Calculations on orthorhombic In3 Mg8 Pd2 in Cmmm, no. 65 with r²SCAN yield a nearest neighbours (Mg–Pd) of 2.66 Å and a nearest neighbours (Mg–In) of 2.93 Å. Calculations on monoclinic La6 P2 Se3 Si1 in C2/m, no. 12 with r²SCAN+rVV10 yield a nearest neighbours (La–P) of 2.97 Å, a nearest neighbours (La–Si) of 3.00 Å and a nearest neighbours (La–Se) of 3.10 Å. Calculations on trigonal Cs1 Pb2 Sb2 Tl1 in P-3m1, no. 164 with r²SCAN+rVV10 yield a nearest neighbours (Pb–Sb) of 3.02 Å, a nearest neighbours (Tl–Pb) of 3.51 Å and a nearest neighbours (Cs–Tl) of 3.98 Å. Calculations on orthorhombic Cu5 Ti1 Zn6 in Immm, no. 71 with r²SCAN yield a nearest neighbours (Cu–Zn) of 2.48 Å and a nearest neighbours (Ti–Cu) of 2.65 Å.